Mo15S19 in P63/m by r2SCAN → E_form -0.75 eV/atom
HoZrSb in I4/mmm, #139 by r2SCAN+rVV10 → bulk modulus B0 86 GPa
Sn(SeO3)2 in Pa-3, no spin by r2SCAN → V/N 15.4 Å^3/atom
Ti4Zn2N(1 0 0) in Fd-3m, #227 by r2SCAN+rVV10 → work function φ 4.14 eV
NaNb3O8 in Pmmn, #59 by HSE06 → calculated minimum direct band gap 4.30 eV
CdBe26Se27 in F-43m, #216, treated as non-magnetic by r2SCAN → V/N 17.6 Å^3/atom
FeAs2O6 in P-31m by r2SCAN+U → bulk modulus B0 163 GPa
CsSn4O8 in I4/m, #87 by r2SCAN → modulus of elasticity in shear 43 GPa, tensile modulus 116 GPa